DFT-PBE predicts that a (110)-oriented surface of rock-salt CaO (d$_{slab}$ = 3.4 Å) has an average nearest-neighbour interatomic distance of 2.159 angstrom, a geometric slab thickness excluding atomic radii of 1.376 angstrom and a minimum interatomic distance of 2.159 angstrom.
DFT (r2SCAN) predicts that the (110) surface of antifluorite Na2Se [Fm-3m] (14.5 Å film) has an average nearest-neighbour interatomic distance of 2.887 angstrom, a geometric slab thickness excluding atomic radii of 11.83 angstrom and a minimum interatomic distance of 2.848 angstrom.
DFT-PBEsol gives a (010)-oriented surface of monoclinic Si$_2$CGe [Cm, No. 8] (d$_{slab}$ = 8.6 Å) an average nearest-neighbour interatomic distance of 2.011 angstrom, a geometric slab thickness excluding atomic radii of 8.442 angstrom and a minimum interatomic distance of 1.799 angstrom.
DFT-PBE predicts that a 2D sheet of Pt$_3$Se$_2$S$_4$ has an average nearest-neighbour interatomic distance of 2.431 angstrom, a vertical distance between the top and bottom atoms of 2.721 angstrom, a unit-cell parameter a of 6.282 angstrom, a cell length b of 10.89 angstrom, an average distance from Se to its 3 nearest neighbors of 2.518 angstrom and an average distance from S to its 3 nearest neighbors of 2.406 angstrom.
PBE+D3(BJ) predicts that a sheet of 2H-TaS2 [P63/mmc] (3 layers) has an average nearest-neighbour interatomic distance of 2.467 angstrom, a vertical distance between the top and bottom atoms of 14.89 angstrom and an average interlayer distance d of 5.877 angstrom.
PBE+D3(BJ) predicts that a sheet of CdInAlS4 [R3m] (1 layer) has an average nearest-neighbour interatomic distance of 2.376 angstrom, a vertical distance between the top and bottom atoms of 9.515 angstrom and a unit-cell parameter a of 3.837 angstrom.
DFT (r2SCAN) predicts that a (110)-oriented surface of cubic Th [Fm$\bar{3}$m, No. 225] (d$_{slab}$ = 5.3 Å) has an average nearest-neighbour interatomic distance of 3.443 angstrom, a geometric slab thickness excluding atomic radii of 3.398 angstrom and a minimum interatomic distance of 3.398 angstrom.
DFT-PBE gives a (110)-oriented surface of B2 MgRh (d$_{slab}$ = 8.8 Å) an average nearest-neighbour interatomic distance of 2.672 angstrom, a geometric slab thickness excluding atomic radii of 6.790 angstrom and a minimum interatomic distance of 2.641 angstrom.
DFT-PBE predicts that a (001)-oriented surface of β-MnO$_2$ [P4$_2$/mnm, No. 136] (d$_{slab}$ = 5.8 Å) (remark: not the ground state) has an average nearest-neighbour interatomic distance of 1.785 angstrom, a geometric slab thickness excluding atomic radii of 4.523 angstrom and a minimum interatomic distance of 1.750 angstrom.
PBE+D3(BJ) predicts that a sheet of TiSn2SSe5 [Cm] (1 layer) has an average nearest-neighbour interatomic distance of 2.598 angstrom, a vertical distance between the top and bottom atoms of 3.214 angstrom, a unit-cell parameter a of 3.648 angstrom and a cell length b of 19.64 angstrom.
DFT-PBE predicts that a (100)-oriented surface of orthorhombic IrSnO$_4$ [Cmmm, No. 65] (d$_{slab}$ = 13.3 Å) has an average nearest-neighbour interatomic distance of 2.000 angstrom, a geometric slab thickness excluding atomic radii of 12.65 angstrom and a minimum interatomic distance of 1.952 angstrom.
DFT-PBE predicts that the (010) surface of Ga4AlAs5 [Cm] (8.2 Å film) has an average nearest-neighbour interatomic distance of 2.474 angstrom, a geometric slab thickness excluding atomic radii of 6.640 angstrom and a minimum interatomic distance of 2.449 angstrom.
r²SCAN+D3(BJ) predicts that a sheet of HfZr2Se6 [R-3] (4 layers) has an average nearest-neighbour interatomic distance of 2.673 angstrom, a vertical distance between the top and bottom atoms of 21.71 angstrom and an average interlayer distance d of 6.193 angstrom.
DFT-PBEsol gives the (0001) surface of α-Ga2O3 [R-3c] (11.2 Å film) an average nearest-neighbour interatomic distance of 1.889 angstrom, a geometric slab thickness excluding atomic radii of 9.143 angstrom and a minimum interatomic distance of 1.782 angstrom.
DFT-PBE gives a (010)-oriented surface of orthorhombic ordered Ge$_{0.5}$Si$_{0.5}$O$_2$ [P2$_1$2$_1$2, No. 18] (d$_{slab}$ = 7.0 Å) an average nearest-neighbour interatomic distance of 1.730 angstrom, a geometric slab thickness excluding atomic radii of 6.624 angstrom and a minimum interatomic distance of 1.650 angstrom.
DFT-PBEsol predicts that a (100)-oriented surface of orthorhombic IrPtGeSi [Pmn2$_1$, No. 31] (d$_{slab}$ = 5.4 Å) has an average nearest-neighbour interatomic distance of 2.384 angstrom, a geometric slab thickness excluding atomic radii of 3.836 angstrom and a minimum interatomic distance of 2.310 angstrom.
DFT-PBEsol gives a (100)-oriented surface of orthorhombic KLaC$_2$O$_6$ [Pmn2$_1$, No. 31] (d$_{slab}$ = 7.7 Å) an average nearest-neighbour interatomic distance of 1.521 angstrom, a geometric slab thickness excluding atomic radii of 7.194 angstrom and a minimum interatomic distance of 1.236 angstrom.
DFT-PBEsol predicts that a film with its surfaces parallel to the (11$\bar{2}$0) planes of AsP (approximately 9 Å thick, with Sb on the outermost As sites) has an average nearest-neighbour interatomic distance of 2.405 angstrom, a vertical distance between the top and bottom atoms of 7.659 angstrom and a distance from a substituted site to the nearest host atom in the film of 2.485 angstrom.
DFT (r2SCAN) gives a (010)-oriented surface of monoclinic Pt$_3$NiSi$_4$ [P2$_1$/m, No. 11] (d$_{slab}$ = 7.1 Å) an average nearest-neighbour interatomic distance of 2.305 angstrom, a geometric slab thickness excluding atomic radii of 5.407 angstrom and a minimum interatomic distance of 2.182 angstrom.
PBE+D3(BJ) predicts that a 2D sheet of monoclinic BiInSe$_3$ [P2$_1$/m, No. 11] (1 layer thick) has an average nearest-neighbour interatomic distance of 2.772 angstrom, a vertical distance between the top and bottom atoms of 6.797 angstrom, a unit-cell parameter a of 4.026 angstrom and a cell length b of 7.024 angstrom.
DFT-PBEsol gives a (11$\bar{2}$0)-oriented surface of rhombohedral ordered MgS$_{0.8}$Te$_{0.2}$ [R$\bar{3}$m, No. 166] (d$_{slab}$ = 3.8 Å) an average nearest-neighbour interatomic distance of 2.418 angstrom, a geometric slab thickness excluding atomic radii of 3.031 angstrom and a minimum interatomic distance of 2.375 angstrom.
DFT-PBE gives a (110)-oriented surface of monoclinic MgAg$_2$ [C2/m, No. 12] (d$_{slab}$ = 8.9 Å) an average nearest-neighbour interatomic distance of 2.832 angstrom, a geometric slab thickness excluding atomic radii of 8.013 angstrom and a minimum interatomic distance of 2.768 angstrom.
DFT-PBE gives a film with its surfaces parallel to the (001) planes of HfO$_2$ (approximately 8 Å thick, with Ti on the outermost Hf sites) an average nearest-neighbour interatomic distance of 1.939 angstrom, a vertical distance between the top and bottom atoms of 6.209 angstrom and a distance from a substituted site to the nearest host atom in the film of 1.850 angstrom.
DFT-PBEsol predicts that a (10$\bar{1}$1)-oriented surface of trigonal MgAl$_2$ [P$\bar{3}$m1, No. 164] (d$_{slab}$ = 5.1 Å) has an average nearest-neighbour interatomic distance of 2.742 angstrom, a geometric slab thickness excluding atomic radii of 3.625 angstrom and a minimum interatomic distance of 2.678 angstrom.